Relaxed structures from a DFT study of the reaction In (adatom) + Si (top layer) → In (top layer) + Si (adatom) (an adatom's exchange into the top layer) on clean Si(001)-2×1

They can include metastable forms and reference structures, such as a clean host or a free molecule. Learned potentials proposed many of the starting structures, and made any amorphous part.

A slab (H32InSi112, net moment 1 μB), relaxed in r2SCAN+rVV10 with the first 64 atoms held:
145
Lattice="15.3748 0 0 0 15.3748 0 0 0 22.5" pbc="T T F"
H 1.922 0.789 6
H 5.766 0.789 6
H 9.609 0.789 6
H 13.453 0.789 6
H 1.922 3.055 6
H 5.766 3.055 6
H 9.609 3.055 6
H 13.453 3.055 6
H 1.922 4.633 6
H 5.766 4.633 6
H 9.609 4.633 6
H 13.453 4.633 6
H 1.922 6.899 6
H 5.766 6.899 6
H 9.609 6.899 6
H 13.453 6.899 6
H 1.922 8.476 6
H 5.766 8.476 6
H 9.609 8.476 6
H 13.453 8.476 6
H 1.922 10.742 6
H 5.766 10.742 6
H 9.609 10.742 6
H 13.453 10.742 6
H 1.922 12.32 6
H 5.766 12.32 6
H 9.609 12.32 6
H 13.453 12.32 6
H 1.922 14.586 6
H 5.766 14.586 6
H 9.609 14.586 6
H 13.453 14.586 6
Si 1.922 1.922 6.968
Si 5.766 1.922 6.968
Si 9.609 1.922 6.968
Si 13.453 1.922 6.968
Si 1.922 5.766 6.968
Si 5.766 5.766 6.968
Si 9.609 5.766 6.968
Si 13.453 5.766 6.968
Si 1.922 9.609 6.968
Si 5.766 9.609 6.968
Si 9.609 9.609 6.968
Si 13.453 9.609 6.968
Si 1.922 13.453 6.968
Si 5.766 13.453 6.968
Si 9.609 13.453 6.968
Si 13.453 13.453 6.968
Si 0 1.922 8.327
Si 3.844 1.922 8.327
Si 7.687 1.922 8.327
Si 11.531 1.922 8.327
Si 0 5.766 8.327
Si 3.844 5.766 8.327
Si 7.687 5.766 8.327
Si 11.531 5.766 8.327
Si 0 9.609 8.327
Si 3.844 9.609 8.327
Si 7.687 9.609 8.327
Si 11.531 9.609 8.327
Si 0 13.453 8.327
Si 3.844 13.453 8.327
Si 7.687 13.453 8.327
Si 11.531 13.453 8.327
Si 3.902 0.002 9.68
Si 7.668 0 9.685
Si 15.351 0 9.684
Si 3.862 3.845 9.689
Si 7.63 3.846 9.688
Si 11.543 3.845 9.69
Si 15.308 3.845 9.682
Si 3.901 7.683 9.674
Si 7.672 7.685 9.682
Si 11.594 7.685 9.682
Si 15.356 7.686 9.683
Si 3.86 11.533 9.681
Si 7.641 11.531 9.686
Si 11.561 11.535 9.68
Si 15.314 11.532 9.681
Si 11.581 15.371 9.69
Si 1.948 0.003 10.937
Si 1.888 3.845 10.942
Si 1.952 7.685 10.937
Si 9.638 7.669 10.942
Si 1.894 11.532 10.94
Si 9.602 11.532 10.944
Si 9.579 3.85 10.96
Si 9.623 15.365 10.96
Si 5.789 0.009 11.135
Si 13.475 0.002 11.143
Si 5.742 3.847 11.147
Si 13.423 3.849 11.144
Si 5.785 7.672 11.123
Si 13.483 7.685 11.14
Si 5.742 11.537 11.128
Si 13.434 11.533 11.143
Si 9.711 9.601 12.231
Si 1.92 1.922 12.268
Si 9.604 1.92 12.275
Si 1.921 5.768 12.27
Si 9.603 5.767 12.296
Si 1.928 9.607 12.262
Si 9.629 13.436 12.287
Si 1.918 13.457 12.264
Si 13.449 1.926 12.548
Si 5.737 9.6 12.504
Si 13.462 9.607 12.543
Si 5.743 13.46 12.537
Si 5.766 1.924 12.555
Si 5.769 5.769 12.561
Si 13.443 5.77 12.557
Si 13.449 13.457 12.552
Si 7.822 9.619 13.625
Si 3.735 1.819 13.803
Si 11.422 1.839 13.799
Si 0.102 2.03 13.802
Si 7.792 2.045 13.815
Si 0.101 5.661 13.805
Si 7.797 5.684 13.82
Si 3.738 5.876 13.805
Si 11.423 5.901 13.828
Si 3.74 9.498 13.801
Si 11.45 9.502 13.793
Si 0.114 9.711 13.795
Si 0.104 13.349 13.8
Si 7.769 13.429 13.787
Si 11.421 13.535 13.803
Si 3.729 13.572 13.803
Si 0.989 0.003 14.538
Si 2.85 3.848 14.541
Si 10.541 3.871 14.533
Si 0.995 7.685 14.543
Si 2.859 11.534 14.526
Si 8.716 0.043 14.553
Si 8.605 7.687 14.735
Si 10.846 11.508 14.831
Si 8.47 11.494 14.933
Si 10.932 0.006 15.235
Si 0.64 11.529 15.246
Si 3.214 0.008 15.269
Si 0.625 3.845 15.263
Si 8.32 3.859 15.255
Si 3.227 7.688 15.271
Si 10.955 7.724 15.302
In 7.907 9.487 16.677

A slab (H32InSi112, net moment 1 μB), relaxed in r2SCAN+rVV10 with the first 64 atoms held:
145
Lattice="15.3748 0 0 0 15.3748 0 0 0 22.5" pbc="T T F"
H 1.922 0.789 6
H 5.766 0.789 6
H 9.609 0.789 6
H 13.453 0.789 6
H 1.922 3.055 6
H 5.766 3.055 6
H 9.609 3.055 6
H 13.453 3.055 6
H 1.922 4.633 6
H 5.766 4.633 6
H 9.609 4.633 6
H 13.453 4.633 6
H 1.922 6.899 6
H 5.766 6.899 6
H 9.609 6.899 6
H 13.453 6.899 6
H 1.922 8.476 6
H 5.766 8.476 6
H 9.609 8.476 6
H 13.453 8.476 6
H 1.922 10.742 6
H 5.766 10.742 6
H 9.609 10.742 6
H 13.453 10.742 6
H 1.922 12.32 6
H 5.766 12.32 6
H 9.609 12.32 6
H 13.453 12.32 6
H 1.922 14.586 6
H 5.766 14.586 6
H 9.609 14.586 6
H 13.453 14.586 6
Si 1.922 1.922 6.968
Si 5.766 1.922 6.968
Si 9.609 1.922 6.968
Si 13.453 1.922 6.968
Si 1.922 5.766 6.968
Si 5.766 5.766 6.968
Si 9.609 5.766 6.968
Si 13.453 5.766 6.968
Si 1.922 9.609 6.968
Si 5.766 9.609 6.968
Si 9.609 9.609 6.968
Si 13.453 9.609 6.968
Si 1.922 13.453 6.968
Si 5.766 13.453 6.968
Si 9.609 13.453 6.968
Si 13.453 13.453 6.968
Si 0 1.922 8.327
Si 3.844 1.922 8.327
Si 7.687 1.922 8.327
Si 11.531 1.922 8.327
Si 0 5.766 8.327
Si 3.844 5.766 8.327
Si 7.687 5.766 8.327
Si 11.531 5.766 8.327
Si 0 9.609 8.327
Si 3.844 9.609 8.327
Si 7.687 9.609 8.327
Si 11.531 9.609 8.327
Si 0 13.453 8.327
Si 3.844 13.453 8.327
Si 7.687 13.453 8.327
Si 11.531 13.453 8.327
Si 3.886 0.001 9.683
Si 7.651 0.003 9.69
Si 11.587 -0.001 9.672
Si 15.37 0.004 9.692
Si 3.853 3.84 9.672
Si 7.658 3.835 9.666
Si 11.544 3.842 9.679
Si 15.326 3.842 9.678
Si 3.89 7.689 9.684
Si 7.696 7.694 9.684
Si 11.57 7.689 9.691
Si 15.353 7.693 9.679
Si 3.86 11.531 9.688
Si 7.631 11.526 9.698
Si 11.548 11.534 9.69
Si 15.335 11.527 9.695
Si 9.63 15.364 10.929
Si 1.953 0.025 10.983
Si 1.898 3.846 10.956
Si 9.594 3.865 10.963
Si 1.932 7.696 10.957
Si 9.635 7.68 11.002
Si 1.914 11.515 10.982
Si 9.589 11.509 10.969
Si 5.759 3.8 11.068
Si 13.429 3.838 11.109
Si 5.805 7.725 11.095
Si 13.467 7.714 11.116
Si 5.727 11.523 11.149
Si 13.435 11.54 11.13
Si 5.759 15.37 11.144
Si 13.476 15.359 11.118
Si 9.617 1.921 12.246
Si 1.964 1.958 12.322
Si 1.839 5.772 12.266
Si 1.919 9.584 12.329
Si 9.587 9.61 12.335
Si 1.929 13.457 12.282
Si 9.612 13.455 12.269
Si 5.801 5.747 12.364
Si 9.576 5.739 12.36
Si 5.7 1.924 12.545
Si 13.437 1.907 12.499
Si 13.4 5.772 12.474
Si 13.441 9.634 12.537
Si 13.453 13.457 12.549
Si 5.766 9.607 12.572
Si 5.749 13.451 12.554
Si 3.799 5.749 13.543
Si 7.746 1.883 13.729
Si 0.006 5.776 13.742
Si 11.435 1.815 13.768
Si 0.067 1.948 13.762
Si 7.668 5.692 13.785
Si 11.485 5.981 13.845
Si 11.456 9.497 13.84
Si 0.086 9.689 13.798
Si 7.763 9.775 13.827
Si 0.107 13.354 13.804
Si 7.78 13.353 13.798
Si 3.731 13.553 13.825
Si 11.426 13.561 13.803
Si 3.721 1.942 13.903
Si 3.757 9.477 13.873
Si 10.708 3.904 14.488
Si 10.53 11.527 14.526
Si 8.711 15.321 14.524
Si 2.831 11.517 14.57
Si 1.02 15.358 14.553
Si 8.417 3.793 14.843
Si 0.702 3.878 14.908
Si 0.635 7.696 14.887
Si 3.072 3.98 15.008
Si 3 7.511 15.017
In 8.743 7.705 14.989
Si 0.609 11.522 15.22
Si 8.308 11.577 15.247
Si 3.228 0.024 15.253
Si 10.932 0.014 15.267
Si 11.334 7.727 15.439
Si 4.336 5.777 15.898
